DFT results

PBE0-D3(BJ) run on gas-phase reaction Ru(CO)3(tBu-dad) → Ru(CO)3 + tBu-dad, tBu-dad: 1,4-di-tert-butyl-1,4-diazabutadiene finished: r(Ru-N), leaving ligand, reactant geometry = 2.073 Å, total bond order to the leaving ligand (Wiberg-Mayer analysis) = 1.09, Bader charge of the leaving ligand in the reactant = -0.35 e, unrelaxed electronic dissociation energy = 447 kJ mol⁻¹